Relaxed structures from a DFT study of the reaction MoH2Cp2* → MoH2(Cp)* + (Cp)* on Si-terminated tetragonal MoSi2(112) precovered with 6.1 Cl per nm²

They can include metastable forms and reference structures, such as a clean host or a free molecule. Learned potentials proposed many of the starting structures, and made any amorphous part.

A slab (Cl10Mo32Si80), relaxed in rev-vdW-DF2 with the first 64 atoms held:
122
Lattice="12.8556 0 0 -0.0108 12.8556 0 0 0 27.5" pbc="T T F"
Si 0.033 0.033 6
Si 6.461 0.033 6
Si 3.244 3.247 6
Si 9.672 3.247 6
Si 0.028 6.461 6
Si 6.456 6.461 6
Si 3.239 9.675 6
Si 9.667 9.675 6
Si 4.03 0.817 6.673
Si 10.458 0.817 6.673
Si 0.814 4.031 6.673
Si 7.242 4.031 6.673
Si 4.025 7.245 6.673
Si 10.453 7.245 6.673
Si 0.808 10.459 6.673
Si 7.236 10.459 6.673
Mo 1.63 1.631 7.321
Mo 8.058 1.631 7.321
Mo 4.841 4.845 7.321
Mo 11.269 4.845 7.321
Mo 1.624 8.059 7.321
Mo 8.052 8.059 7.321
Mo 4.836 11.273 7.321
Mo 11.263 11.273 7.321
Si 5.657 2.445 7.968
Si 12.085 2.445 7.968
Si 2.44 5.659 7.968
Si 8.868 5.659 7.968
Si 5.652 8.873 7.968
Si 12.079 8.873 7.968
Si 2.435 12.087 7.968
Si 8.863 12.087 7.968
Si 0.015 0.015 8.641
Si 6.443 0.015 8.641
Si 3.226 3.229 8.641
Si 9.654 3.229 8.641
Si 0.01 6.443 8.641
Si 6.438 6.443 8.641
Si 3.221 9.657 8.641
Si 9.649 9.657 8.641
Mo 4.042 0.829 9.289
Mo 10.47 0.829 9.289
Mo 0.826 4.043 9.289
Mo 7.253 4.043 9.289
Mo 4.037 7.257 9.289
Mo 10.465 7.257 9.289
Mo 0.82 10.471 9.289
Mo 7.248 10.471 9.289
Si 1.642 1.643 9.937
Si 8.069 1.643 9.937
Si 4.853 4.857 9.937
Si 11.281 4.857 9.937
Si 1.636 8.071 9.937
Si 8.064 8.071 9.937
Si 4.847 11.285 9.937
Si 11.275 11.285 9.937
Si 5.639 2.427 10.609
Si 12.066 2.427 10.609
Si 2.422 5.641 10.609
Si 8.85 5.641 10.609
Si 5.633 8.855 10.609
Si 12.061 8.855 10.609
Si 2.417 12.069 10.609
Si 8.845 12.069 10.609
Mo 9.659 9.659 11.249
Mo 0.018 0.022 11.259
Mo 6.454 0.017 11.253
Mo 3.228 3.233 11.264
Mo 9.672 3.233 11.275
Mo 6.433 6.439 11.255
Mo 0.023 6.452 11.268
Mo 3.229 9.658 11.272
Si 0.764 4.103 11.84
Si 7.239 10.463 11.849
Si 4.055 0.85 11.902
Si 10.408 0.887 11.864
Si 7.233 4.006 11.867
Si 4.021 7.237 11.859
Si 10.455 7.222 11.857
Si 0.848 10.467 12.036
Si 1.655 1.473 12.487
Si 11.303 11.122 12.507
Si 4.818 4.814 12.624
Si 11.274 4.823 12.745
Si 1.609 8.037 12.694
Si 8.046 8.051 12.703
Si 4.842 11.271 12.712
Si 8.074 1.627 12.809
Mo 8.829 5.647 13.103
Mo 5.632 2.428 13.164
Mo 12.138 2.402 13.181
Mo 2.497 5.643 13.208
Mo 5.654 8.841 13.151
Mo 12.005 8.805 13.169
Mo 8.835 12.028 13.158
Mo 2.443 12.072 13.203
Si 6.504 0.043 13.833
Si 9.481 3.36 13.849
Si 6.503 6.415 13.825
Si 12.641 6.521 13.824
Si 3.311 9.492 13.808
Si 9.636 9.655 13.819
Si 1.507 3.333 13.946
Si 11.096 0.081 14.019
Si 7.172 10.438 14.32
Si 0.539 0.392 14.451
Si 4.179 0.595 14.514
Si 3.751 3.527 14.502
Si 7.144 4.007 14.527
Si 4.231 7.063 14.488
Si 10.182 7.299 14.474
Si 1.807 10.727 15.139
Cl 1.107 5.938 15.433
Cl 12.757 9.695 15.43
Cl 10.864 2.837 15.453
Cl 0.713 0.926 16.493
Cl 4.425 0.564 16.59
Cl 3.826 3.926 16.556
Cl 7.389 4.038 16.605
Cl 4.185 7.338 16.558
Cl 10.284 7.295 16.568
Cl 2.413 10.676 17.102
